First-principles data

Ca2SnPbAsP [P4mm] was studied in DFT-PBEsol, where its cell volume per atom equals 26.5 Å3/atom. Within DFT (r2SCAN), FeNiMn2O6 (iron nickel manganese oxide) [R3] (remark: not the ground state) is found to have a spectral reflectance at 589 nm of 32.58 %, a refractive index at 589 nm of 3.376, an Im(ñ) at 589 nm of 0.939, a refractive index at 193 nm of 1.789 and an Im(ñ) at 193 nm of 1.499. Within DFT-PBEsol, YIr2In [P63/mmc] (+1.5% uniaxial strain along [1-100]) is found to have an elastic strain energy of 1.207 meV atom⁻¹ and a uniaxial stress (+ tensile, − compressive) of 1.365 GPa. Within DFT-PBEsol, CuBiTe (copper bismuth telluride) [C2/c] (at the lattice parameters of AuBiTe) (remark: doubtful: it relaxed to a cell whose proportions differ from the given one's by over 8%) is found to have a density of electronic states g(E) within roughly 0.4 eV on either side of the Fermi level of 0.370 states/eV per atom. Tl2WBr6 (thallium tungsten bromide) [Fm-3m] was studied in DFT (r2SCAN), where its density of electronic states g(E) within roughly 0.2 eV on either side of the Fermi level equals 1.125 states/eV per atom. Within DFT (r2SCAN), BaVH6 (barium vanadium hydride) [R-3] is found to have a net magnetic moment μ of 0.13 μB per atom. Within hybrid DFT (HSE06), intermetallic Nb6Fe7 [R-3m] is found to have a net magnetic moment μ of 1.25 μB per atom. ordered SnS0.2Te0.8 [Imm2] (-1.5% (100) biaxial strain) was studied in DFT (r2SCAN), where its cell volume per atom equals 31.0 Å3/atom.